Calculated properties

DFT (PBEsol) gives the band of the antisymmetric deformation of GeH3 bonded to Ge (2 modes per cell) at the reacting site after the step GeH4(g) → GeH3* + H* (at the two atoms of one dimer (bare Si and bare Ge)) on otherwise H-covered Si(001)-2×1 (2.4 nm² cell) (remark: not checked against measurements; the product may have lower forms; rough, from few k-points) a total in-plane IR intensity per cell (both components added) of 87 km/mol.
rev-vdW-DF2 predicts that the band of the twist of NH2 bonded to Hf and Si (mixed with the rock of NH2 bonded to Hf and Si; one mode per cell) at the reacting site after the step N-H* + Hf(NEtMe)4 → N-Hf(NEtMe)3* + HNEtMe on (101) facet of SiO2 (α-cristobalite) terminated by NH2 at an areal density of 4.9 nm⁻² (1.6 nm² cell) (remark: not checked against measurements; one of several forms of this termination; the product may have lower forms) has an infrared intensity per cell for polarization perpendicular to the surface of 4.5 km/mol.